First-principles data

Formula & Space group & Theory & Result \\
\hline
Ce$_{4}$MgTi$_{3}$O$_{12}$ & P$\bar{1}$, no. 2 & r²SCAN+U & electrons per atom (filled shells, O 2p) 4.9; band centre from the valence band top (filled shells, O 2p) -4.88 eV \\
6H-perovskite Ba$_{3}$MgSb$_{2}$O$_{9}$ & - & r²SCAN shifted to the HSE06 gap & refractive index at 589 nm (across c) 1.92; refractive index at 589 nm (along c) 1.93 \\
YPd6Cu6 & Immm & r²SCAN & elastic constant (C44) 45.8 GPa; elastic constant (C55) 49.1 GPa; elastic constant (C66) 53.1 GPa \\
La5IrSe4 & I4/mmm & r²SCAN+rVV10 & shear modulus 36.0 GPa; Young's modulus 92.8 GPa; Poisson ratio 0.29; density 7.15 g/cm³; hydrostatic bulk modulus 72.8 GPa; universal anisotropy index 1.5 \\
SrOs$_{2}$F$_{11}$ & I4/mcm, no. 140 & r²SCAN & magnetisation 0.27 T \\
EuNpO$_{4}$(OH)·H$_{2}$O & P$\bar{1}$, no. 2 & r²SCAN & mean Bader charge (Eu) 2.13 e; mean Bader charge (Np) 2.84 e; mean Bader charge (O) -1.14 e; mean Bader charge (H) 0.62 e \\
MnAuI6 & C2/m & HSE06 & sizes of the largest moments within atomic spheres (Mn) 4.34 μB; sizes of the largest moments within atomic spheres (I) 0.13 μB \\
chalcopyrite silver gallium selenide & - & r²SCAN & electron mass (in the ab plane) 0.12 m_e; electron mass (along c) 0.10 m_e \\